r2SCAN+rVV10 run on polar o-phase (Pca21) Hf₀.₅Zr₀.₅O₂ (001) film with 2 layers of metal ions and vacuum on both sides, polar axis c, Hf and Zr in alternate planes, 1×2 cell, with 1 × (O²⁻ added on the positive face and O²⁻ taken off on the negative face) per 53 Å² cell, faces named by its polarization as cut (remark: not checked against measurements; the film left that phase as it relaxed, and what it became depends on the search) finished: effective coordination number in cation layer 1 (counted from the polarization's positive face) = 5.2, effective coordination number in cation layer 2 (counted from the polarization's positive face) = 5.2
r2SCAN+rVV10 run on isolated slab with 5 metal-atom layers built from bulk non-polar Pbcn ZrO₂ in the (010) orientation, clean slab, indexed to a 5.0 × 5.6 × 5.2 Å bulk cell (remark: not checked against measurements; the Pbcn crystal isn't quite a minimum; it may have no barrier to the lower form; only metastable) finished: effective coordination number in cation layer 1 (counted from the face with the higher vacuum level) = 5.0, effective coordination number in cation layer 2 (counted from the face with the higher vacuum level) = 5.9, effective coordination number in cation layer 3 (counted from the face with the higher vacuum level) = 5.8, effective coordination number in cation layer 4 (counted from the face with the higher vacuum level) = 5.9, effective coordination number in cation layer 5 (counted from the face with the higher vacuum level) = 5.0
r2SCAN+rVV10 run on isolated slab with 7 metal-atom layers built from bulk non-polar Pbcn HfO₂ in the (011) orientation, clean slab, indexed to a 4.9 × 5.7 × 5.2 Å bulk cell (remark: not checked against measurements) finished: effective coordination number in cation layer 1 (counted from the surface, mean of both faces) = 4.5, effective coordination number in cation layer 2 (counted from the surface, mean of both faces) = 5.6, effective coordination number in cation layer 3 (counted from the surface, mean of both faces) = 5.9, effective coordination number in cation layer 4 (counted from the surface, mean of both faces) = 5.8
r2SCAN+rVV10 run on free-standing θ-Al₂O₃(100) slab (C2/m) with 2 cation layers, clean slab, indexed to a 11.8 × 2.9 × 5.6 Å bulk cell (remark: not checked against measurements) finished: effective coordination number in cation layer 1 (counted from the surface, mean of both faces) = 4.5
r2SCAN+rVV10 run on free-standing wurtzite (P6_3mc) GaN(0001) slab with 6 cation layers, 2×2 in-plane supercell, A = 35 Å², 3 OH⁻ added to the positive termination and an equal number of H⁺ to the negative one (remark: not checked against measurements) finished: effective coordination number in cation layer 1 (counted from the polarization's positive face) = 3.9, effective coordination number in cation layer 2 (counted from the polarization's positive face) = 4.0, effective coordination number in cation layer 3 (counted from the polarization's positive face) = 4.0, effective coordination number in cation layer 4 (counted from the polarization's positive face) = 4.0, effective coordination number in cation layer 5 (counted from the polarization's positive face) = 4.0, effective coordination number in cation layer 6 (counted from the polarization's positive face) = 4.0
r2SCAN+rVV10 run on self-standing TiO₂(001) film of 6 cationic layers derived from the bulk brookite structure, clean slab, indexed to a 9.2 × 5.4 × 5.1 Å bulk cell (remark: not checked against measurements) finished: effective coordination number in cation layer 1 (counted from the surface, mean of both faces) = 4.2, effective coordination number in cation layer 2 (counted from the surface, mean of both faces) = 5.1, effective coordination number in cation layer 3 (counted from the surface, mean of both faces) = 5.7
r2SCAN+rVV10 run on free-standing wurtzite (P6_3mc) ZnO(101̄0) slab with 6 cation layers, in-plane lattice constants optimized, areas taken before relaxation, unpassivated (remark: not checked against measurements) finished: effective coordination number in cation layer 1 (counted from the surface, mean of both faces) = 3.4, effective coordination number in cation layer 2 (counted from the surface, mean of both faces) = 4.0, effective coordination number in cation layer 3 (counted from the surface, mean of both faces) = 4.0
r2SCAN+rVV10 run on unsupported (010) thin film of β-phase (C2/m) Ga₂O₃ with a thickness of 10 cation layers, 2 adsorbed NH₃ per face per 69 Å² surface unit cell, indices based on a 12.2 × 3.0 × 5.8 Å unit cell (remark: not checked against measurements) finished: effective coordination number in cation layer 1 (counted from the surface, mean of both faces) = 4.1, effective coordination number in cation layer 2 (counted from the surface, mean of both faces) = 4.6, effective coordination number in cation layer 3 (counted from the surface, mean of both faces) = 4.8, effective coordination number in cation layer 4 (counted from the surface, mean of both faces) = 4.9, effective coordination number in cation layer 5 (counted from the surface, mean of both faces) = 4.9
r2SCAN+rVV10 run on free-standing wurtzite (P6_3mc) AlN(101̄0) slab with 6 cation layers, 2×1 slab, coverage of 3 H₂O per 31 Å² on each face (remark: not checked against measurements) finished: effective coordination number in cation layer 1 (counted from the surface, mean of both faces) = 3.9, effective coordination number in cation layer 2 (counted from the surface, mean of both faces) = 4.0, effective coordination number in cation layer 3 (counted from the surface, mean of both faces) = 4.0